Computed values

When a nanosheet of PtS₂ (platinum(IV) sulfide) [No. 164] (N = 3 layers) is calculated with PBE+D3(BJ), the average nearest-neighbor distance ⟨dNN⟩ is 2.389 Å, the thickness d from the bottommost to the topmost atom is 11.92 Å and the average spacing between neighboring layers is 4.735 Å.

We ran PBE on the (112̄0) facet of GaAlNP [No. 160] (7.1 Å thick layer) and found that its average nearest-neighbor distance ⟨dNN⟩ is 1.990 Å, its slab thickness between the outermost nuclei is 6.349 Å and its shortest interatomic distance is 1.819 Å.

When the (110) facet of NbMo [No. 221] (9.1 Å thick layer) is calculated with PBE, the average nearest-neighbor distance ⟨dNN⟩ is 2.724 Å, the slab thickness between the outermost nuclei is 6.702 Å and the shortest interatomic distance is 2.724 Å.

We ran PBEsol on the (110) facet of TiNbSi₄ [No. 22] (4.1 Å thick layer) and found that its average nearest-neighbor distance ⟨dNN⟩ is 2.485 Å, its slab thickness between the outermost nuclei is 2.273 Å and its shortest interatomic distance is 2.451 Å.

We ran r²SCAN on the (010) facet of Cd₂HgSTe₂ [No. 44] (4.5 Å thick layer) and found that its average nearest-neighbor distance ⟨dNN⟩ is 2.628 Å, its slab thickness between the outermost nuclei is 3.628 Å and its shortest interatomic distance is 2.461 Å.

We ran r²SCAN on the (110) facet of InSb (indium(III) antimonide) (4.7 Å thick layer) and found that its average nearest-neighbor distance ⟨dNN⟩ is 2.793 Å, its slab thickness between the outermost nuclei is 2.949 Å and its shortest interatomic distance is 2.793 Å.

When the (101) facet of Zr₂Si (dizirconium silicide) [No. 140] (8.2 Å thick layer) is calculated with PBEsol, the average nearest-neighbor distance ⟨dNN⟩ is 2.709 Å, the slab thickness between the outermost nuclei is 6.647 Å and the shortest interatomic distance is 2.613 Å.

When the (100) surface of Sr2NiWO6 [I4/m] (5.6 Å film) is calculated with PBE (remark: not the ground state), the average nearest-neighbor distance ⟨dNN⟩ is 1.961 Å, the slab thickness between the outermost nuclei is 5.211 Å and the shortest interatomic distance is 1.791 Å.

We ran PBE on the (112̄0) facet of InAuCuSb [No. 156] (8.6 Å thick layer) and found that its average nearest-neighbor distance ⟨dNN⟩ is 2.675 Å, its slab thickness between the outermost nuclei is 6.625 Å and its shortest interatomic distance is 2.634 Å.

We ran PBEsol on the (001) facet of Ti₂NbCN₂ [No. 71] (13.7 Å thick layer) and found that its average nearest-neighbor distance ⟨dNN⟩ is 2.094 Å, its slab thickness between the outermost nuclei is 12.12 Å and its shortest interatomic distance is 2.015 Å.

We ran PBEsol on the (010) facet of BiAuO₃ [No. 40] (13.2 Å thick layer) and found that its average nearest-neighbor distance ⟨dNN⟩ is 2.034 Å, its slab thickness between the outermost nuclei is 10.91 Å and its shortest interatomic distance is 1.941 Å.

We ran PBEsol on the (110) facet of rock-salt lead(II) selenide (4.4 Å thick layer) and found that its average nearest-neighbor distance ⟨dNN⟩ is 2.817 Å, its slab thickness between the outermost nuclei is 1.940 Å and its shortest interatomic distance is 2.817 Å.

We ran PBE on the (010) facet of HfZrN [No. 65] (15.4 Å thick layer) and found that its average nearest-neighbor distance ⟨dNN⟩ is 2.233 Å, its slab thickness between the outermost nuclei is 14.35 Å and its shortest interatomic distance is 2.192 Å.

When the (110) surface of Ni2AuSn [Fm-3m] (4.3 Å film) is calculated with PBEsol, the average nearest-neighbor distance ⟨dNN⟩ is 2.578 Å, the slab thickness between the outermost nuclei is 2.589 Å and the shortest interatomic distance is 2.572 Å.

When the (100) surface of In3GaTe2Se2 [C2] (8.2 Å film) is calculated with r²SCAN, the average nearest-neighbor distance ⟨dNN⟩ is 2.628 Å, the slab thickness between the outermost nuclei is 7.296 Å and the shortest interatomic distance is 2.440 Å.

We ran PBEsol on a (111) film of Zr3Cd (about 8 Å thick, with Mg for the outermost Cd) and found that its average nearest-neighbor distance ⟨dNN⟩ is 3.031 Å, its thickness d from the bottommost to the topmost atom is 5.350 Å and its nearest-neighbour separation between a substitutional atom and the host film is 3.109 Å.

When the (110) facet of GaSb (gallium antimonide) [No. 123] (11.6 Å thick layer) is calculated with PBE, the average nearest-neighbor distance ⟨dNN⟩ is 2.841 Å, the slab thickness between the outermost nuclei is 9.317 Å and the shortest interatomic distance is 2.770 Å.

When the (100) facet of ordered PbSe₀.₈Te₀.₂ [No. 12] (12.6 Å thick layer) is calculated with PBEsol, the average nearest-neighbor distance ⟨dNN⟩ is 2.890 Å, the slab thickness between the outermost nuclei is 11.18 Å and the shortest interatomic distance is 2.802 Å.

When the (11-20) surface of HfZrNbN3 [P3m1] (7.9 Å film) is calculated with r²SCAN, the average nearest-neighbor distance ⟨dNN⟩ is 2.120 Å, the slab thickness between the outermost nuclei is 6.523 Å and the shortest interatomic distance is 1.997 Å.

When the (112̄0) facet of wurtzite zinc(II) sulfide (7.6 Å thick layer) is calculated with PBEsol, the average nearest-neighbor distance ⟨dNN⟩ is 2.262 Å, the slab thickness between the outermost nuclei is 5.959 Å and the shortest interatomic distance is 2.237 Å.

We ran PBE on the (110) facet of ZnTe (zinc telluride) (15.3 Å thick layer) and found that its average nearest-neighbor distance ⟨dNN⟩ is 2.639 Å, its slab thickness between the outermost nuclei is 13.47 Å and its shortest interatomic distance is 2.608 Å.

When the (001) facet of β-lithium sulphate (7.9 Å thick layer) is calculated with r²SCAN, the average nearest-neighbor distance ⟨dNN⟩ is 1.595 Å, the slab thickness between the outermost nuclei is 7.170 Å and the shortest interatomic distance is 1.460 Å.

When the (112̄0) facet of LiNbO3-type lithium tantalate (7.7 Å thick layer) is calculated with PBEsol, the average nearest-neighbor distance ⟨dNN⟩ is 1.895 Å, the slab thickness between the outermost nuclei is 7.662 Å and the shortest interatomic distance is 1.779 Å.

When the (112̄0) facet of WMo₆ [No. 148] (11.7 Å thick layer) is calculated with PBEsol, the average nearest-neighbor distance ⟨dNN⟩ is 2.610 Å, the slab thickness between the outermost nuclei is 10.52 Å and the shortest interatomic distance is 2.543 Å.